Crystal  Space group  System  Method  Remark  Result  measured
Ta5Te2  I4/mmm, tetragonal  -  OFR2  doubtful: it includes the strain energy of another functional's geometry  formation enthalpy -0.2 eV/atom  -
Na2InH5  P4/mmm, tetragonal  -  PET-OMAD-S (machine-learned potential)  -  formation enthalpy 0.1 eV/atom  -
C10H6B2F4N4  C2/m  at 4 GPa  rVV10  without LO-TO splitting  highest Γ-point phonon frequency 3425 1/cm  -
Pb2BiTaO6  P4/mmm, tetragonal  -  r2SCAN meta-GGA  -  formation enthalpy -1.7 eV/atom  -
LuVPO  Pmma, orthorhombic  -  PBEsol+DMFT  -  largest local d moment surviving at long times in the paramagnet 2.804 μB; instantaneous d-shell moment (maximum over sites) 2.990 μB  -
La3Hg2Sn4  C2/m, monoclinic  -  DFT (PBEsol)  -  cell volume per atom 28 A^3/atom  -
MnPt2Ni5  Cmmm, orthorhombic  -  vdW-DF-C09  -  N(E) within ~0.2 eV of E_F 1.423 states/eV per atom; near-E_F spin polarization -38.00 %; maximum spin magnetic moment on a single atom 3.132 μB  -
Sn2InN  R3m, rhombohedral  -  HSE06 hybrid DFT  doubtful: it includes the strain energy of another functional's geometry  formation enthalpy 0.4 eV/atom  -
Ba6SnO8  Fm-3m, cubic  -  DFT (PBEsol)  -  cell volume per atom 20 A^3/atom  -
HfTi2PdNi3As4  Pm, monoclinic  -  MS-B86bl  -  N(E) within ~0.4 eV of E_F 0.376 states/eV per atom  -
Ni5InP  P4/mmm, tetragonal  -  DFT (PBEsol)  without LO-TO splitting  highest Γ-point phonon frequency 395 1/cm  -
K2CdTiO4  I-4, tetragonal  +3.38% shear strain between [001] and [110]  mBEEF  doubtful  directional harmonic mean hole mass ⟨1/m_h*⟩⁻¹ 5.282 m_0  -
21R-SiC  -  -  r2SCAN meta-GGA  -  directional harmonic mean hole mass ⟨1/m_h*⟩⁻¹ 0.600 m_0  SiC (α, hexagonal, P63mc): hole mass = 1 m_e
LiLaTe2  R-3m  -  AM05  -  theoretical band gap 0.9 eV  -
ZnAl4As4S  R3m, rhombohedral  -1.2% biaxial strain in the (0001) plane  DFT-LDA  -  theoretical lowest direct bandgap 1.232 eV  -
ordered ScRu2Ga0.5In0.5  P4/mmm, tetragonal  -  AM05  -  theoretical band gap 0.0 eV  -
ordered ZnSn0.5Ge0.5N2  Pmn2_1, orthorhombic  +1.5% biaxial strain in the (010) plane  r2SCAN meta-GGA  -  electron effective mass m* 0.12 m_0  -
VNi5As  P4/mmm, tetragonal  -  SevenNet-0 (machine-learned potential)  -  elastic constant C44 77.58 GPa; ν_VRH 0.369; polycrystalline longitudinal elastic wave velocity v_l 5.754 km/s; polycrystalline transverse sound velocity 2.622 km/s; θ_D from the mean sound velocity 381.3 K  -
La3Fe2N6  I4/mmm, tetragonal  -  PET-OMat-S (machine-learned potential)  without LO-TO splitting  highest Γ-point phonon frequency 627 1/cm  -
LaIrSn2  Cmcm  -  DFT (PBEsol)  without LO-TO splitting  highest Γ-point phonon frequency 224 1/cm  -
CdZrSi2O7  C2  -  HSE06 hybrid DFT  -  electron effective mass m* 0.55 m_0  -
Zr2Rh4NiPd  Cmmm, orthorhombic  -  r2SCAN meta-GGA  -  N(E) within ~0.2 eV of E_F 0.948 states/eV per atom  -
NaSrHfBiO6  F-43m  -  AM05  -  theoretical band gap 1.5 eV  -
La2BiAs  P4/mmm, tetragonal  -  DFT-LDA  -  N(E) within ~0.2 eV of E_F 0.109 states/eV per atom  -
AuNa2AsS4  Pmn2_1, orthorhombic  on the lattice of AgNa2AsS4  HSE03  -  theoretical lowest direct bandgap 1.770 eV  -
KO3Br  P2_1/m, monoclinic  -  DFT (PBEsol)  -  density ρ 3.014 g/cm3; mean distance to the closest neighbouring atom 1.895 Å; unit-cell parameter a 4.446 Å; unit-cell parameter b 6.029 Å; cell length c 7.207 Å; cell angle beta (conventional cell) 107.8 degrees  KO3Br (R3m): density = 3.27 g/cm³ (291 K)
SrSnSb2O8  C2/m, monoclinic  -  r2SCAN-L  doubtful: it includes the strain energy of another functional's geometry  formation enthalpy -1.7 eV/atom  -
Cu7Pd2  P-31m, trigonal  on the lattice of Ni7Pd2  optPBE-vdW  -  N(E) within ~0.2 eV of E_F 0.340 states/eV per atom  -
ordered K2CuAs0.5Sb0.5  Amm2, orthorhombic  -  PET-OMAD-S (machine-learned potential)  -  formation enthalpy -0.3 eV/atom  -
Sb2Te3  R-3c, rhombohedral  -  r2SCAN meta-GGA  -  unit-cell parameter a 7.670 Å; cell length c 21.36 Å; density ρ 5.735 g/cm3; mean distance to the closest neighbouring atom 3.021 Å; longest Sb–neighbour distance in the first coordination sphere 3.142 Å  Sb2Te3 (rhombohedral, R-3m): density = 6.5 g/cm³
Hf2CAs  P6_3/mmc, hexagonal  +2% biaxial strain in the (0001) plane  DFT (PBEsol)  -  theoretical band gap 0.0 eV  -
VW3Se7Te  P3m1, trigonal  -  HSE06+D3(BJ)  -  maximum spin magnetic moment on a single atom 1.113 μB  -